Simulation summary

Within transition-state theory on HSE06-D3(BJ)//r2SCAN+rVV10, the reaction O-[C3H9Si]* + ZnEt2 → O-ZnEt* + [C3H9Si]Et (ZnEt2 = diethylzinc) at a full inhibitor layer of (dimethylamino)trimethylsilane (bound by SiMe3(NMe2) + H* → SiC3H9* + C2H7N; 2.8 per nm²), less one molecule per cell, on a-SiO2 (4.1 OH/nm²) (1.45 nm² surface unit cell, gas-phase pressure of 10 Pa) (remark: not checked against measurements; one patch of a glass that a learned potential made; the slab has a lower form; with estimated vibrations) is found to have a log10(k/s⁻¹) from the adsorbed state at 250 °C of -10.0.